[r2SCAN] CaFe2O4-type strontium yttrium oxide, temperature: 700: lattice thermal conductivity κL in the c direction at 700 K from the phonon BTE with the r2SCAN functional = 1.52 W/(m K)